formula & space group & theory & wavenumber of the most intense infrared band [cm⁻¹] & highest infrared intensity among the vibrational modes [km/mol] & combined IR intensity of all vibrational modes [km/mol] & largest ωLO among the polar modes [cm⁻¹] \\
\hline
Sr3Mo2N6 & Imm2 & DFT-r2SCAN & 519 & 7109 & 16876 & 921 \\
MnSiO₃ & Pbcn & r2SCAN+U and HSE06 & 923 & 543 & 3605 & 1110 \\
Sc₂WO₆ & P4₂/mnm & DFT-r2SCAN & 283 & 4642 & 14781 & 798 \\
Zr3O3N2 & Cm & DFT-r2SCAN & 433 & 4840 & 13551 & 796 \\